Computed values

tetragonal ScZrSi$_{2}$As$_{2}$ (P4mm, #99); HSE06; bulk modulus B$_{0}$ 108 GPa
tetragonal BaPb$_{3}$O$_{4}$ (I4mm, #107); MACE-MPA-0 (machine-learned potential) (remark: doubtful: the cell is unstable against strain in DFT); bulk modulus B$_{0}$ 29 GPa
tetragonal ordered Ge$_{0.5}$Si$_{0.5}$S$_{2}$ (I$\bar{4}$, #82); PBEsol; bulk modulus B$_{0}$ 24 GPa
t-hafnia; PBEsol; bulk modulus B$_{0}$ 207 GPa [measured: HfO2 (PbCl2 type, Pnma): bulk modulus = 340 GPa]
trigonal GaAl$_{5}$N$_{3}$As$_{3}$ (P3m1, #156); PET-OMAD-S (machine-learned potential); bulk modulus B$_{0}$ 98 GPa
hexagonal RuWP$_{2}$ (P6$_{3}$/mmc, #194); PET-OMat-S (machine-learned potential); bulk modulus B$_{0}$ 212 GPa
rhombohedral SrGa$_{3}$ (R$\bar{3}$m, #166); PET-OMat-S (machine-learned potential); bulk modulus B$_{0}$ 31 GPa
LiFeF6 (P312); GAM; bulk modulus B$_{0}$ 28 GPa
tetragonal copper indium diselenide (CuInSe$_{2}$) (P$\bar{4}$m2, #115); r2SCAN; bulk modulus B$_{0}$ 61 GPa [measured: CuInSe2 (I-42d): bulk modulus = 75 GPa]
orthorhombic Cs$_{2}$KNaOAt$_{2}$ (Immm, #71); HSE12s+SOC; bulk modulus B$_{0}$ 11 GPa
trigonal In$_{2}$Al$_{2}$PBi$_{3}$ (P3m1, #156); SOGGA; bulk modulus B$_{0}$ 46 GPa
rhombohedral ordered OsSi$_{0.75}$Ge$_{0.25}$ (R3, #146); PBEsol; bulk modulus B$_{0}$ 223 GPa
tetragonal FePdPt$_{2}$ (P4/mmm, #123); EAM (force field); bulk modulus B$_{0}$ 260 GPa
tetragonal MnGaSn (I4mm, #107); MACE-MPA-0 (machine-learned potential) (remark: not the ground state; doubtful: it relaxed to a cell whose proportions differ from the given one's by over 8%); bulk modulus B$_{0}$ 55 GPa
cubic MgSc$_{3}$C (Pm$\bar{3}$m, #221); r2SCAN; bulk modulus B$_{0}$ 89 GPa
orthorhombic BaYAgSTe$_{2}$ (Cmcm, #63); PET-OMAD-S (machine-learned potential); bulk modulus B$_{0}$ 44 GPa
trigonal Hf$_{2}$TiS$_{2}$Se$_{4}$ (P3m1, #156); rVV10; bulk modulus B$_{0}$ 37 GPa
KNaCu2Se2 (P-3m1); LDA; bulk modulus B$_{0}$ 47 GPa
orthorhombic MgCd$_{2}$Ti$_{3}$Ru$_{3}$Ir$_{3}$ (Imm2, #44); MACE-MPA-0 (machine-learned potential); bulk modulus B$_{0}$ 187 GPa
hexagonal HfNbAsP (P6$_{3}$mc, #186); PET-OMat-S (machine-learned potential); bulk modulus B$_{0}$ 147 GPa
monoclinic Sr$_{4}$ZnCdP$_{2}$As$_{2}$ (Pm, #6); PBEsol; bulk modulus B$_{0}$ 38 GPa
Eu2Cu2SiGe (P-6m2); SevenNet-0 (machine-learned potential); bulk modulus B$_{0}$ 64 GPa
cubic CsVP$_{2}$ (Fd$\bar{3}$m, #227); HSE06; bulk modulus B$_{0}$ 50 GPa
MgZn7S8 (P3m1); SevenNet-l3i5 (machine-learned potential); bulk modulus B$_{0}$ 66 GPa